DFT results

An O atom (bonded to 2 Ga and 1 Zn; 3.74 Å from the defect) at an O vacancy holding one H (charge +1; as H on metal; the missing O was bonded to 2 Ga and 1 Zn; nearest metals Ga at 1.8 Å, Zn at 1.8 Å, Ga at 2.9 Å, Zn at 3.8 Å and Ga at 3.9 Å) in am-InGaZnO4 was studied in LAK on r2SCAN geometries (remark: such values missed their lab check; a learned potential made the glass), where its quadrupole coupling C_Q of ¹⁷O equals 4.12 MHz.